formula	space group	theory	density of states N(E) averaged over approximately EF ± 0.2 eV [states/eV per atom]
ZrNiSb	Cmcm	revTPSS	0.715